First-principles data

[rev-vdW-DF2] PbSe (Cmcm): formation energy from the elements = -0.53 eV atom⁻¹; vs experiment: PbSe (Fm-3m): formation enthalpy = -25.1 kcal/mol (298 K, hot-zone calorimetry)
[r²SCAN] monoclinic In₂GaAs₂Sb (Cm, monoclinic), +1.6% (100) biaxial strain, out-of-plane dimension fixed: average nearest-neighbor distance ⟨dNN⟩ = 2.591 Å, shortest As–neighbor distance in the first coordination shell = 2.477 Å, maximum distance from As to its first-shell neighbors = 2.685 Å